Q: What does r2SCAN with HSE06 band edges give for the Mn_Mg defect in Mg3WO6 (magnesium tungsten oxide) (R-3) (remark: further charges may be stable)?
A: The unpaired electrons (charge +2) is 3, the unpaired electrons (charge +1) is 4 and the unpaired electrons (charge 0) is 5.